Calculated properties

| Formula | Space group | Functional | E_form [eV/atom] |
|---|---|---|---|
| AlB5P5As | Pm | rMS-RPBEl | -0.24 |